Simulation summary

Crystal  Space group  System  Theory  Remark  CBM effective mass [m0]
hexagonal CaCdHP  No. 186  (0001) in-plane biaxial strain of +1%  r2SCAN meta-GGA  -  0.47
monoclinic NaRbSe2Zn  No. 15  -  r2SCAN meta-GGA  -  0.24
monoclinic LuN2OTa  No. 14  -  DFT (PBEsol)  -  0.71
C7H8P4Te  P21  -  r2SCAN+D3(BJ)  -  4.04
C16H11BrO  P21/c  at 1.5 GPa  rVV10  doubtful  5.23
hexagonal B3Ga2N6Sc  No. 189  lattice parameters set to Ga2AlB3N6 values  r2SCAN+D3(BJ)  doubtful  1.25
Rb2KAu3Bi2  R-3m  -  DFT (PBEsol)  -  0.23
wurtzite-stannite Cu2MgS4Si  -  biaxially strained by +1.5% in the (100) plane, cell otherwise fixed  r2SCAN meta-GGA  -  0.26
orthorhombic C4H10N2O4  No. 19  biaxially strained by -1.5% in the (001) plane, cell otherwise fixed  r2SCAN+D3(BJ)  -  3.16
rhombohedral BrF2Rb  No. 166  -  SCAN  -  1.15
Rb2PbBr2I2  I4/mmm  -  LDA (VWN)  -  0.25
tetragonal BLiSe2  No. 122  uniaxial strain ∥ [001]: -1%  DFT (PBEsol)  -  0.40